DFT results

Experimentally, undoped ZnO (zinc blende, F-43m) has a band gap of 3.27 eV.
Q: What does HSE06 give for Ag substituting for Zn in ZnO [F-43m] (1 in 16) (remark: doubtful: the run may have ended in a false, metastable or unconverged electronic or spin state)?
A: The calculated widest gap near the Fermi level is 1.746 eV, the calculated gap between filled and empty levels is 0.000 eV and the net spin moment of the cell is 1 μB.

Task: estimate the SevenNet-l3i5 (machine-learned potential) result for Pt₁₂Co₂Ni [I4/m, tetragonal].
Answer: shear modulus (Hill average) 75.74 GPa, Young's modulus (Hill average) 206.9 GPa, elastic constant C11 340.3 GPa, elastic constant C12 202.6 GPa, elastic constant C13 230.0 GPa and elastic constant C33 310.1 GPa

Task: estimate the r²SCAN+SOC result for S on the Se site (SSe) (site 2 of 3) in Tl₂GeSe₃ [P1̄, triclinic] (substitution level 1/18) (remark: doubtful: it includes the strain energy of another functional's geometry).
Answer: substitution energy -0.09 eV

Task: estimate the r²SCAN+rVV10+SOC result for a V₃W₃Mo₂(100) slab [Immm, orthorhombic] (slab thickness = 4.6 Å).
Answer: density of states within about 0.2 eV of the Fermi level 0.994 states/eV per atom

Q: What does vdW-DF2 give for In2Al5GaP6Sb2 [Cm] (remark: doubtful: it includes the strain energy of another functional's geometry)?
A: The energy of formation is -0.42 eV/atom.

Task: estimate the r2SCAN result for a Ge₂STe(010) slab [P2₁/m, monoclinic] (slab thickness = 8.0 Å).
Answer: ionization energy 4.93 eV

Task: estimate the r2SCAN result for a ScCu₂Al(110) slab [Fm3̄m, cubic] (slab thickness = 6.5 Å).
Answer: density of states within about 0.2 eV of the Fermi level 0.520 states/eV per atom

Task: estimate the HSE06 result for a Ti₄CuBi₂(100) slab [I4/mcm, tetragonal] (slab thickness = 10.5 Å).
Answer: calculated band gap 0.00 eV

Q: What does MS-B86bl give for Zr3CoNi2Al3 [P-62m]?
A: The density of states within about 0.2 eV of the Fermi level is 0.682 states/eV per atom.

Q: What does HSEsol give for the (100) surface of Cs2AgAuCl2Br4 [I4/mmm] (15.1 Å film)?
A: The calculated band gap is 1.86 eV.

Task: estimate the r2SCAN result for the neutral B interstitial (Bᵢ) in VMnNi₁₄ [P4/mmm, tetragonal] (supercell of 32 atoms) (remark: doubtful).
Answer: density of states within about 0.4 eV of the Fermi level 0.975 states/eV per atom, spin polarisation near the Fermi level -50.29 %, net spin moment of the cell 18.34 μB and largest spin moment on one atom 3.560 μB

Q: What does PBEsol give for HfSc₃Ge₄Sb₄ [I4mm, tetragonal] (remark: doubtful)?
A: The density of states within about 0.4 eV of the Fermi level is 0.548 states/eV per atom.

Q: What does PBEsol give for a neutral Ga-on-In antisite (site 1 of 2) in In2Ga3Al3Sb8 [P1] (32-atom cell, from the pure elements)?
A: The defect formation energy is -0.11 eV.

Q: What does HSE06 give for the (11-20) surface of BeHgZn2S4 [R3m] (3.8 Å film)?
A: The ionization energy is 6.90 eV.

Q: What does HSE06 give for a neutral Ga vacancy in Ti3Ga [Pm-3n] (32-atom cell)?
A: The density of states within about 0.4 eV of the Fermi level is 0.898 states/eV per atom.

Q: What does PBEsol give for Ta on the W site (TaW) in WAl₅ [C2/c, monoclinic] (substitution level 1/6)?
A: The substitution energy is -0.40 eV.

Task: estimate the PBEsol+D3(BJ) result for SrLiCuO2 [P-4m2] (remark: doubtful: it includes the strain energy of another functional's geometry).
Answer: energy of formation -1.79 eV/atom

Q: What does r2SCAN give for La3CBi [Pm-3m]?
A: The lattice constant a is 5.225 Å, the density is 7.422 g/cm³, the mean distance to the nearest neighbour is 2.829 Å and the mean distance from Bi to its 12 nearest neighbours is 3.695 Å.

Q: What does rMS-RPBEl give for a neutral vacancy on the Ce sublattice (VCe) in CeCr₂CSi₂ [P4/mmm, tetragonal] (supercell of 24 atoms)?
A: The density of states within about 0.4 eV of the Fermi level is 0.809 states/eV per atom.

Task: estimate the MVS result for a WNi₈(001) slab [I4/mmm, tetragonal] (slab thickness = 7.1 Å).
Answer: work function 4.93 eV

Task: estimate the HSE06 result for a CrIrAl₂(110) slab [Fm3̄m, cubic] (slab thickness = 4.2 Å).
Answer: calculated band gap 0.00 eV

Q: What does MACE-MPA-0 (machine-learned potential) give for YRhNiB₂C [I4̄m2, tetragonal]?
A: The shear modulus (Hill average) is 73.32 GPa, the Young's modulus (Hill average) is 193.4 GPa, the elastic constant C11 is 262.0 GPa, the elastic constant C12 is 151.0 GPa, the elastic constant C13 is 121.0 GPa and the elastic constant C33 is 294.5 GPa.

Q: What does HISS give for the (001) surface of NiAu2 [C2/m] (13.4 Å film)?
A: The calculated band gap is 0.00 eV.

Task: estimate the r²SCAN+D3(BJ)-ATM result for BaAu₃Tl₃ [Pmmn, orthorhombic].
Answer: volume 26.0 Å³/atom

Q: What does SevenNet-l3i5+D3(BJ) (machine-learned potential) give for Nb on the Hf site (NbHf) (site 1 of 2) in Hf₂Ti₂S₅Se₃ [P3m1, trigonal] (substitution level 1/8)?
A: The substitution energy is 1.62 eV.

Task: estimate the PBEsol result for TaNbRu₅Co [P4/mmm, tetragonal].
Answer: lattice constant a 3.826 Å and lattice constant c 7.580 Å

Q: What does BEEF-vdW give for PdNi₂AuIn₆ [Pm, monoclinic] (remark: doubtful: it includes the strain energy of another functional's geometry)?
A: The energy of formation is -0.15 eV/atom.

Task: estimate the HSE06 result for Mo substituting for W (site 2 of 2) in WIrRh2 [Amm2] (1 in 8).
Answer: substitution energy 0.18 eV

Task: estimate the r2SCAN result for a (101̄0) slab of Sc₂InN (thickness: approx. 14 Å, indexing: ordered cell, substitution: Al for outermost In).
Answer: work function 3.42 eV

Task: estimate the HSE06 result for Pd₃As [P1, triclinic].
Answer: density of states within about 0.4 eV of the Fermi level 0.321 states/eV per atom

Task: estimate the r²SCAN+rVV10 result for a neutral vacancy on the S sublattice (VS) (next to 3 Sn) in Sn₂PtS₂Se₄ [P3m1, trigonal] (supercell of 36 atoms).
Answer: mean outward shift of the defect site's first shell of neighbours 0.018 Å and largest shift of a host atom 0.691 Å

Q: What does PBEsol give for Mg5Si3 [I4/mcm]?
A: The density of states within about 0.4 eV of the Fermi level is 0.349 states/eV per atom.